Simulation summary

monoclinic HfZrSe₂Te₂ (space group Pm), free-standing 2D crystal, 4 layers by HSE06+D3(BJ) → calculated VBM–CBM gap 0.2 eV
(112̄0)-oriented trigonal NbTi₂SiC₄ surface (space group P3m1), 4.9 Å film by rMS-RPBEl → density of electronic states g(E) within roughly 0.2 eV on either side of the Fermi level 0.213 states/eV per atom
rhombohedral NaCrSe₂ (space group R3m), arsenic substituting for selenium (As_{Se}) (site 2 of 2), 1 in 14 by r²SCAN+rVV10 (remark: doubtful: it includes the strain energy of another functional's geometry) → substitution energy E_sub 2.1 eV
(010)-oriented monoclinic Hf₃WC₄ surface (space group C2/m), 6.4 Å film by r²SCAN+SOC (remark: doubtful: it includes the strain energy of another functional's geometry) → surface energy 3.3 J m-2
alpha-Sr₂VO₄ (space group I4/mmm), potassium substituting for vanadium (K_{V}), 1 in 5 by r²SCAN (remark: doubtful) → substitution energy E_sub 6.3 eV
CdHgZn3Se5 (space group Cm) by r²SCAN50 → median of the optical transition energies 8.559 eV
orthorhombic La₃Pd₄Ga₄ (space group Immm) by r²SCAN → θD from elastic constants 168.3 K
Sb2SSeI2 (space group Pm), sheet, 1 layer by PBEsol+D3(BJ) (remark: doubtful: it includes the strain energy of another functional's geometry) → E_form -0.4 eV atom⁻¹
orthorhombic BaCd₂ (space group Imma) by GGA-PBEsol → density of electronic states g(E) within roughly 0.4 eV on either side of the Fermi level 0.768 states/eV per atom
orthorhombic Sb₂SeTe₂ (space group Pnma), neutral antimony vacancy (V_{Sb}) (2-fold site), 40-atom cell, from the pure elements by GGA-PBEsol (remark: doubtful) → defect formation energy 1.6 eV
orthorhombic YPd₄Au₃ (space group Pmma), platinum substituting for gold (Pt_{Au}) (site 2 of 3), 1 in 12 by HSE → density of electronic states g(E) within roughly 0.4 eV on either side of the Fermi level 0.257 states/eV per atom
(0001)-oriented trigonal Mg₂In₇ surface (space group P3̄1m), 21.9 Å film by LDA (remark: doubtful: the k-mesh, or the interpolation on it, may be too coarse) → work function Φ 4.2 eV
D022 MoNi3 (space group I4/mmm) by GGA-PBEsol (remark: without LO-TO splitting) → top zone-centre optical mode 264 cm-1
monoclinic AsP (space group P2₁/m), free-standing 2D crystal, 1 layer by r²SCAN+D3(BJ) → average distance from each atom to its closest neighbor 2.319 Å, thickness between the outermost atoms 1.436 Å, lattice parameter a 3.405 Å, unit cell dimension b 5.918 Å
Rb2In2SeS3 (space group Pm) by GGA-PBEsol (remark: doubtful) → harmonic average of the effective mass of holes over crystal directions 0.762 mₑ
Au6InSb (space group P-6m2) by r²SCAN (remark: doubtful: it relaxed to a cell whose proportions differ from the given one's by over 8%) → E_form 0.0 eV atom⁻¹